Simulation summary

Within DFT-PBEsol, rhombohedral ordered Ga₀.₂Al₀.₈P₀.₂Sb₀.₈ [R3m, no. 160] (remark: without LO-TO splitting) is found to have a maximum zone-center phonon frequency (no LO-TO splitting) of 414 cm^-1. Within DFT-r2SCAN, rhombohedral Ca₂AuO₂I [R3̄m, no. 166] (remark: without LO-TO splitting) is found to have a maximum zone-center phonon frequency (no LO-TO splitting) of 598 cm^-1.